DFT results

orthorhombic ScTe$_{2}$ (0 0 1) surface (Immm, no. 71), 13.5 Å thin film | BEEF-vdW | vacuum work function 5.28 eV
monoclinic Zn$_{3}$CaGe$_{2}$ (1 0 0) surface (C2/m, no. 12), 21.5 Å thin film | DFT-r2SCAN | vacuum work function 4.19 eV
hexagonal tricopper silicide (Cu$_{3}$Si) (P6$_{3}$/mmc, no. 194), (0001) surface, 10.2 Å thin film | r2SCAN+D4 | vacuum work function 4.94 eV
cubic Co$_{8}$N (1 1 1) surface (Fm$\bar{3}$m, no. 225), 4.1 Å thin film | PBEsol+SOC | vacuum work function 5.27 eV
tetragonal AlCuIrRu (1 1 0) surface (P4mm, no. 99), 8.1 Å thin film | DFT-HSE06 | vacuum work function 4.86 eV
orthorhombic Cr$_{2}$Te$_{2}$BrI (Pmm2, no. 25), two-dimensional (2D) nanosheet, thickness of 2 layers | r2SCAN+D3(BJ) (remark: doubtful) | vacuum work function 5.81 eV
GaZnAg, (11$\bar{2}$0) surface slab, approx. thickness 9 Å, Au instead of the outermost Ag | DFT (LDA) | vacuum work function 4.79 eV
tetragonal Y$_{2}$MgCa (1 1 0) surface (P4/mmm, no. 123), 10.6 Å thin film | DFT-HSE06 | vacuum work function 3.10 eV
tetragonal SnLa$_{4}$Se$_{3}$ (1 0 0) surface (I4/mmm, no. 139), 6.1 Å thin film | DFT-r2SCAN | vacuum work function 2.88 eV
hexagonal Cu$_{2}$Au$_{7}$ (10$\bar{1}$0) surface (P$\bar{6}$2m, no. 189), 20.0 Å thin film | BEEF-vdW | vacuum work function 5.24 eV
Sr2Pd2Ag (P4/mbm), (100) surface, 18.5 Å film | DFT-HSE06 | vacuum work function 2.38 eV
trigonal Cu$_{5}$NiRu$_{2}$ (11$\bar{2}$0) surface (P3m1, no. 156), 6.4 Å thin film | DFT-r2SCAN | vacuum work function 4.57 eV
monoclinic Ta$_{2}$PtS$_{2}$Se$_{4}$ (C2/m, no. 12), two-dimensional (2D) nanosheet, thickness of 2 layers | r2SCAN+D3(BJ) (remark: doubtful) | vacuum work function 5.25 eV
trigonal ZrHfO (11$\bar{2}$0) surface (P3m1, no. 156), 6.5 Å thin film | DFT-PBEsol | vacuum work function 3.07 eV
trigonal SnInY (11$\bar{2}$0) surface (P3m1, no. 156), 4.6 Å thin film | vdW-DF-cx | vacuum work function 4.02 eV
tetragonal Ag$_{3}$Pt (1 0 0) surface (I4/mmm, no. 139), 8.1 Å thin film | r2SCAN+SOC | vacuum work function 4.61 eV